When the (110) tetragonal CaS4Sr3 surface in P4/mmm (t_film = 14.7 Å) is calculated with GGA-PBEsol, the E_surf is 0.4 J m-2.
We ran optB88-vdW on the (010) orthorhombic Ag2Nb3Se6Te surface in Amm2 (t_film = 15.2 Å) (remark: doubtful: it includes the strain energy of another functional's geometry) and found that its E_surf is 0.9 J m-2.